formula	symmetry	system	theory	result
Cu$_{2}$CdSiS$_{2}$Te$_{2}$	C2, #5	uniaxial strain ε = -2% along [001]	DD-r²SCANH	calculated direct band gap 1.778 eV
Ti$_{2}$NbAl$_{5}$	Pmmm, #47	-	r2SCAN	formation enthalpy -0.45 eV/atom
Sn$_{6}$S$_{3}$Te$_{2}$Se	Cm, #8	-	HSE06	average electron effective mass 0.13 m_0
Zr4AlAsN2	P-6m2	-	HSE06	calculated E$_{gap}$ 0.00 eV
BaSrHfS$_{4}$	P2$_{1}$/m, #11	-	PBEsol	formation enthalpy -1.88 eV/atom
C11b Cr2Al	I4/mmm	-1% uniaxial strain along [100]	PET-OMat-S (machine-learned potential)	atomic volume 12.6 A^3/atom
PtPbSeTe	Amm2, #38	-	rev-vdW-DF2	atomic volume 25.7 A^3/atom
ZrAgPdAl	F-43m	-	LDA	atomic volume 16.5 A^3/atom